Computed values

Calculations on Cs₂PbF₆ (P3̄m1, #164) with LDA yield a single-crystal elastic constant C13 of 25.91 GPa, a single-crystal elastic constant C33 of 43.10 GPa, a single-crystal elastic constant C44 of 18.98 GPa, a Poisson's ratio νH in the Hill approximation of 0.309, a vL (polycrystal) of 2.989 km/s and a transverse sound velocity vt of the polycrystalline aggregate of 1.571 km/s.

With optPBE-vdW, we obtain for FePd₂Cu (P4/mmm, #123) (under uniaxial strain of -1.5% in the [001] direction) a magnetic moment per atom of 0.88 μB/atom.

Calculations on HfAu4Zn3 (P4/mmm) with PET-OMAD-S (machine-learned potential) yield an incompressibility of 132 GPa.

With PBEsol, we obtain for In₂GaAl₂N₅ (I4̄m2, #119) a single-crystal elastic constant C13 of 140.0 GPa, a single-crystal elastic constant C33 of 224.6 GPa, a single-crystal elastic constant C44 of 114.4 GPa, a Poisson's ratio νH in the Hill approximation of 0.293, a Vickers hardness predicted by an empirical model of 12.33 GPa and a vL (polycrystal) of 7.034 km/s.

Calculations on BaLuTe₂ (P4/mmm, #123) (fixed BaLaTe₂ cell) with PBEsol yield a DOS within ~0.2 eV of EF of 0.568 states/eV per atom, an average Fermi velocity of 5.505 10⁵ m/s, a direction-averaged Drude plasma frequency of 3.798 eV, a free-carrier plasma energy in the ab plane of 3.816 eV, an intraband plasma frequency ωp (E ∥ c) of 3.761 eV and a direction-averaged ρλ of 20.88 10⁻¹⁶ Ω m².

Calculations on ZrSe₂ (R3̄m, #166) with LDA yield an average volume per atom of 24.7 Å^3/atom.

Calculations on In₂GeSTe₂ (P3m1, #156) with SOGGA11 (remark: doubtful: it relaxed to a cell whose proportions differ from the given one's by over 8%) yield a DOS within ~0.2 eV of EF of 0.398 states/eV per atom.

With HSE06, we obtain for PoAlGaO4 (I-4m2) a computed band-gap energy of 2.14 eV.

With PET-MAD-S 1.6 (machine-learned potential), we obtain for Cs₂AuBr (Cmcm, #63) an average volume per atom of 44.6 Å^3/atom.

Calculations on VRu₂Hg (Fm3̄m, #225) (at p = 10 GPa) with r2SCAN yield an average volume per atom of 14.4 Å^3/atom.

With HSE06+D3(BJ), we obtain for AsP₇ (P1, #1) a computed band-gap energy of 0.37 eV.

Calculations on Co₃Sn₂Ge₂ (Immm, #71) with PBEsol yield a magnetic moment per atom of 0.08 μB/atom.

Calculations on SrPt₃Si₂ (P6/mmm, #191) (fixed SrPt₃Ga₂ cell) with PBEsol (remark: without LO-TO splitting) yield a highest Γ-point phonon frequency of 298 cm⁻¹.

With PBEsol+D3(BJ), we obtain for Cs₂Na₃AgF₆ (C2, #5) an average electron effective mass of 0.55 mₑ.

With LDA, we obtain for GaAl₃N₃P (Cm, #8) (+3% equibiaxial strain in (010)) a DOS within ~0.2 eV of EF of 0.081 states/eV per atom, an energy relative to the unstrained structure of 18.74 meV atom⁻¹ and a half-trace of the in-plane stress tensor (compression negative) of 7.425 GPa.

Calculations on FrCs2I3F6 (C2/m) with r2SCAN yield an E_form of -2.03 eV/atom.